Q: What does rev-vdW-DF2 give for the dissociation of adsorbed WI into adsorbed W and I on Si-terminated tetragonal WSi2(112)?
A: The transition-state W–I bond length for the bond being broken is 4.76 angstrom, the imaginary frequency of the transition state (magnitude, rigid slab) is 46 cm⁻¹, the net Bader charge of the adsorbate at the transition state is -0.41 e and the ZPE correction to the forward barrier is -0.01 eV.